When monoclinic RuCo3Si8 in C2/m, monoclinic (pressure: 1.5 GPa) is calculated with DFT (PBE), the volume is 13 Å³/atom.